Simulation summary

Crystal, Space group, Case, Method, Remark, Longest O bond length in the first coordination shell [Å], Lattice strain perpendicular to the (001) planes [%]
goethite (HFeO2), Pnma, +0.75% biaxial strain in the (001) plane, PBE, not the ground state, 2.004, -0.449